Simulation summary

Calculations on AlSnO2 [P1] with r²SCAN+rVV10 yield a net moment of 0.00 μB/atom.
Calculations on AuSe2 [P2/c] with optB86b-vdW yield a net moment of 0.00 μB/atom.
Calculations on Ag2TiSnO6 [Cmmm] with r²SCAN+rVV10 yield a net moment of 0.00 μB/atom.
With DFT (r2SCAN), we obtain for MgVSe2 [R-3m] a net moment of 0.00 μB/atom.